According to HSE06 on r²SCAN geometries, an O atom (bonded to 3 In; to 4 In without the defect; 3.89 Å from the defect) at an O vacancy holding two H (charge +2; as one H on metal and a hydroxyl; the missing O was bonded to 1 In and 2 Zn; nearest metals Zn at 1.9 Å, Zn at 2.0 Å, In at 2.2 Å, Zn at 2.7 Å and Zn at 3.1 Å) in amorphous In-Ga-Zn oxide (In:Ga:Zn = 5:1:6) (remark: such values missed their lab check; a learned potential made the glass) has a C_Q(¹⁷O) of 3.83 MHz.

According to LAK + Landauer transport, Mo solute at the Σ9 (221)[1-10] STGB in fcc Ir (substituting for Ir, 1.13 solute atoms per nm²) (remark: the same calculation in r2SCAN missed its lab check on pure metals' clean boundaries; may not be converged) has an increase in resistance-area product over the clean boundary of 0.052 fΩ m², a Sharvin-corrected specific resistance of 0.726 fΩ m², an average reflection probability R of 58.3 % and a ballistic Landauer conductance per unit area of 0.8025 ×10¹⁵ S/m².

According to HSE06 ΔSCF on r²SCAN+rVV10 geometries, a B atom (in B2H6; bonded to 4 H) of reacted B2H6 (rearranged) on bare GaN(10-10) (coverage 1.01 per nm²) (remark: its lab check passed, but had no case like this; other products may be lower) has a BE(B 1s) relative to E_vac of the surface prior to adsorption (single-line experimental calibration) of 193.86 eV.

At the r2SCAN level, gallium- and lanthanum-codoped wurtzite AlN, with 8.33% and 8.33% of cation sites occupied, respectively (stress-free, one quasi-random Al40Ga4La4N48 cell, lowest unconstrained path found for polarization reversal in 48 formula units) (remark: not checked against measurements) shows a polarisation switching barrier of 64.1 meV per formula unit.

According to PBEsol ΔSCF on r²SCAN+rVV10 geometries, an F atom (bonded to Al of the surface; one of 2 alike) of reacted hexafluorobutadiene (split into 2 × F (on Al) and C4F4 (on Al)) on adsorbate-free Al (111) facet (coverage 0.91 per nm²) (remark: its lab check passed, but had no case like this; other products may be lower) has a F 1s core-level binding energy (CLBE, Fermi-level reference, aligned to one measured peak) of 683.73 eV.

At the RPBE//rev-vdW-DF2 level, the SiH4* + Cl* → SiH3* + HCl* step on Si-terminated TaSi2(10-12) bearing a Cl precoverage of 9.2 atoms per nm² (1.53 nm² cell) (remark: the layer has a lower arrangement that the search missed; the barrier may be too high, as the path starts above the reactants' lowest state; the surface itself rearranges; the layer rearranges into a higher form than its reference, and a lower one may exist; may include a further rebuilding of the surface; the layer is metastable; only an estimate, as no saddle converged; it binds differently on the clean surface; the clean surface's value is doubtful) shows a transition-state energy relative to that on the clean surface, both referenced to the gas phase of 4.33 eV.

At the ωB97X-D3(BJ) level, the metathesis reaction Ti(CH3)2Cl2 + Al(CH3)3 → Ti(CH3)3Cl + Al(CH3)2Cl in the gas phase shows a bond length r(Ti–Cl) (reactant 1, reacting bond) of 2.19 Å, a Mayer bond order of the reacting Ti-Cl bond in the first reactant of 1.10, an atomic charge of Ti in the first reactant from Hirshfeld population analysis of 0.48 e, a bond distance d(Al–C) (reactant 2, reacting bond) of 1.96 Å, a Mayer's bond order for the reacting aluminum-carbon bond in the second-listed reactant of 1.05 and a Hirshfeld charge on Al in the second reactant of 0.59 e.

According to optB88-vdW//rev-vdW-DF2, the reaction RuCp2* → Ru(Cp)* + (Cp)* on Ru(10-15) precovered with 1.8 (Cp) per nm² (1.69 nm² cell) (remark: the same calculation in rev-vdW-DF2 missed its lab check on clean surfaces' barriers) has a transition-state energy relative to the gas-phase reactant of -2.36 eV.

At the CCSD(T)//ωB97X-D3(BJ) level, the gas-phase dissociative electron attachment e⁻ + Ga(NHMe)3 → Ga(NHMe)2 + NHMe⁻ (remark: not checked against measurements) shows a thermodynamic threshold (T = 0 K) of 3.16 eV.

At the r²SCAN+rVV10 level, zinc-blende-type GaN alloyed with Be and Sn at cation fractions of 4.17% and 4.17%, respectively (stress-free, one quasi-random Ga44Be2Sn2N48 cell) (remark: the same calculation in HSE06 missed its lab check) shows a computed E_gap (counting any defect levels) of 1.92 eV.

At the rev-vdW-DF2 level, inward P diffusion at Mo(111) (1.9 P atoms/nm², from its most stable site on the surface to that 2.15 to 4.3 Å deep) (remark: not checked against measurements; run without spin, though it may be magnetic; the saddle leads to a state with a displaced host atom) shows an Ea (overall, without ZPE) of 5.77 eV, a zero-point energy (ZPE) contribution to the activation barrier of 0.02 eV and an attempt frequency ν0 (T = 300 °C) of 1e+12 s⁻¹.

According to LDA, polar orthorhombic (Pca21) HfO2 with Ca on 6.25% of the cation sites and compensating vacancies on 3.12% of the O sites ((111) film at -2% biaxial strain, one quasi-random Hf30Ca2O62 cell, uniform polarization reversal with the polar and spacer layers swapping roles) (remark: not checked against measurements) has a polarisation switching barrier of 69.5 meV per formula unit, a ΔE between final and initial polarization states, E_final − E_initial, with dopants kept on their original sites of 55.5 meV per formula unit and a Psp (half the switching charge along c) of 52.7 μC cm⁻².

According to r²SCAN ΔSCF on r²SCAN+rVV10 geometries, an O atom (in C4FeO4; bonded to C; 2.7 Å above the adsorbate-free surface's top heavy atom; one of 2 alike) of the adsorbed product of the step Fe(CO)5 → Fe(CO)4* + CO on hydroxyl-covered (0001) face of alpha-Al2O3 bearing 15.3 bridged OH groups per square nanometre (coverage 0.73 per nm²) (remark: not checked against measurements; the product may have lower forms) has a ΔBE_i(O 1s) vs. gas-phase Fe(CO)5 (O bonded to C), mean over 5 such atoms of -1.20 eV.

At the r2SCAN level, a substitutional Be impurity at the Ga site in corundum-type Ga2O3 shows a Bader charge on Be for defect charge state q = +3 of 1.76 e, a Bader charge on Be for defect charge state q = +2 of 1.76 e, a Bader charge on Be for defect charge state q = +1 of 1.77 e and a Bader charge on Be for defect charge state q = -1 of 1.77 e.

According to rev-vdW-DF2, the loss of one ligand from Hf(N(CH3)2)3* to form Hf(N(CH3)2)2* and N(CH3)2* on hafnium/nitrogen-terminated HfN(100) (remark: this method missed its lab check) has an intrinsic activation energy of the surface step, from the adsorbed reactant of 1.05 eV.

According to r²SCAN+rVV10, a single Mn adatom on monolayer MoS2 under 1.5% of biaxial tension (remark: this method missed its lab check on barriers; may depend on the cell and k-mesh; assumes that the spin changes freely along the path; functionals disagree on its spin) has an Ed (hopping, easiest direction) of 0.272 eV.